compound, case, theory, remark, ¹⁷O C_Q [MHz], EFG tensor asymmetry
InGaZnO4 in the amorphous phase, "O atom (bonded to 2 In, 1 Ga and 1 Zn; 2.78 Å from the defect) at interstitial H (charge -1; as a hydroxyl; nearest metals Ga at 2.4 Å, Zn at 2.7 Å, In at 2.7 Å, Ga at 2.9 Å and Ga at 3.0 Å)", r2SCAN, "such values missed their lab check; a learned potential made the glass; metals trap two of the electrons, and in HSE06 such forms are almost never as stable as charge +1; includes a lasting rearrangement of the glass", -1.77, 0.51